Calculated properties

PBEsol on HSE06 geometries predicts that Ti on Ga's site in zinc-blende GaAs (F-43m) (charge 0, spin 1/2, about D2d symmetry, nucleus: Ga with 4 As at 2.45 to 2.46 Å, 4.04 Å from the atom with the most spin, mean of 8 alike) (remark: a mean over unlike nuclei or directions; another electronic state than HSE06's) has a net spin on the atom (in its Voronoi cell) of 0.005 electrons.
RPBE on r2SCAN+rVV10 geometries predicts that a shorted capacitor of polar (Pca21) Hf0.5Zr0.5O2 (001) between Mo(110) electrodes (8 cation planes thick, ordered alloy, bcc Mo strained to fit the film, abrupt single-domain model, polarization counted from cubic fluorite, with Sr in place of all the outermost cations and 1 O removed for each outermost cation at its top interface, polarized toward the top interface) (remark: the same calculation in HSE06 missed its lab check; the film became distorted at an interface) has an electron barrier (interface that the polarization points away from) of 1.72 eV, an electron barrier (interface that the polarization points toward) of 2.43 eV, a hole barrier (interface that the polarization points away from) of 2.46 eV and a hole barrier (interface that the polarization points toward) of 1.75 eV.
r²SCAN predicts that F-decorated O vacancy near the interface of amorphous HfO$_{2}$ on amorphous SiO$_{2}$ (at a depth of 0.8 Å in amorphous SiO$_{2}$ from interface 1) (remark: one site in one model; a nearby site is lower; a lower state of another sort isn't counted; not checked against measurements) has a binding energy (positive if bound) relative to interstitial F 4.8 Å into the amorphous SiO2 (Fermi level at the VBM of amorphous HfO2) of 4.44 eV.
r²SCAN gives the 11 O atoms (those within 4 Å of the defect) at interstitial H (charge -1; as H on metal; nearest metals In at 1.9 Å, In at 2.0 Å, In at 2.8 Å, Zn at 3.0 Å and In at 3.2 Å) in In-Zn-O in the amorphous phase (In:Zn at. ratio 5:1) (remark: not checked against measurements; a learned potential made the glass; usually not the lowest form at this charge; includes a lasting rearrangement of the glass; without the cell's charged background, about 0.2 eV higher per unit of positive charge) a mean initial-state O 1s binding-energy shift (relative to the same atoms without the defect) of -0.14 eV.